According to DFT-LDA, hexagonal NaRb2P (#194) ((0001) in-plane biaxial strain of +1.5%, no out-of-plane cell relaxation) (remark: without LO-TO splitting) has a maximum zone-center phonon frequency (no LO-TO splitting) of 175 cm⁻¹.

According to HSE06 hybrid DFT, MoN (P63/mmc) (-2.4% biaxial strain in the (11-20) plane) (remark: without LO-TO splitting) has a maximum zone-center phonon frequency (no LO-TO splitting) of 676 cm⁻¹.

According to PET-OMat-S (machine-learned potential), tetragonal Ru2SrGeAs (#107) (remark: without LO-TO splitting) has a maximum zone-center phonon frequency (no LO-TO splitting) of 269 cm⁻¹.

At the r2SCAN meta-GGA level, tetragonal AlW2 (#140) (remark: without LO-TO splitting) shows a maximum zone-center phonon frequency (no LO-TO splitting) of 546 cm⁻¹.

At the r2SCAN meta-GGA level, orthorhombic LiYSSe (#35) (remark: without LO-TO splitting) shows a maximum zone-center phonon frequency (no LO-TO splitting) of 364 cm⁻¹.

According to DFT (PBEsol), CdCoCu4O6 (Pmm2) (remark: not the ground state; without LO-TO splitting) has a maximum zone-center phonon frequency (no LO-TO splitting) of 555 cm⁻¹.

According to r2SCAN meta-GGA, monoclinic Ca6Se3O2 (#12) (ε_biax = +1% in the (001) plane) (remark: without LO-TO splitting) has a maximum zone-center phonon frequency (no LO-TO splitting) of 304 cm⁻¹.

At the r2SCAN meta-GGA level, tetragonal Sn2CdMgSb4 (#82) (remark: without LO-TO splitting) shows a maximum zone-center phonon frequency (no LO-TO splitting) of 256 cm⁻¹.